Calculations on a substitutional Sn impurity at the Ga site in Ga2Fe6B in P31m, trigonal (substituted fraction x = 1/6) with GGA-PBEsol yield a D(E) averaged from about 0.4 eV below to about 0.4 eV above EF of 0.737 states/eV per atom, a spin polarisation near the Fermi level of -36.64 %, a total spin magnetic moment of the cell of 38.33 μB and a maximum spin magnetic moment on a single atom of 2.368 μB.